Crystal & Case & Method & Remark & Result \\
\hline
thermal ALD of Rh on Rh(211) from Rh(C2H4)2(acac), then O2 & doses: 10 Pa for 2 s then 100 Pa for 10 s, with 5 s purges, acac: acetylacetonate & a mean-field microkinetic model on optB88-vdW//rev-vdW-DF2 (worse than guessing on published processes) & this model missed its lab check; every site acts as a step edge in the model; the model has no sink for the precursor's carbon, so any that stays limits growth; saturation is unsure, as dense layers rebuild the surface; self-limited growth & net growth per cycle of rhodium at a deposition temperature of 100 °C 1.3 atoms/nm²; net growth per cycle of rhodium at a deposition temperature of 200 °C 4.2 atoms/nm²; net growth per cycle of rhodium at a deposition temperature of 300 °C 4.2 atoms/nm²; net growth per cycle of rhodium at a deposition temperature of 400 °C 3.5 atoms/nm² \\
thermal ALD of RhSi on silicon-terminated RhSi(011) (MnP structure type, b < a < c) with RhF6 as the precursor followed by SiH3Cl as the co-reactant & doses: 10 Pa for 2 s then 100 Pa for 10 s, with 5 s purges & a mean-field microkinetic model on rev-vdW-DF2 (worse than guessing on published processes) & this model missed its lab check; some by-products' volatility is assumed; saturation is unsure, as dense layers rebuild the surface; self-limited growth; the amount may depend on the film's assumed reach & net growth per cycle of rhodium at a deposition temperature of 200 °C 8.4 atoms/nm²; net growth per cycle of silicon at a deposition temperature of 200 °C 11 atoms/nm²; net growth per cycle of rhodium at a deposition temperature of 300 °C 12 atoms/nm²; net growth per cycle of silicon at a deposition temperature of 300 °C 15 atoms/nm²; net growth per cycle of rhodium at a deposition temperature of 400 °C 11 atoms/nm²; net growth per cycle of silicon at a deposition temperature of 400 °C 15 atoms/nm² \\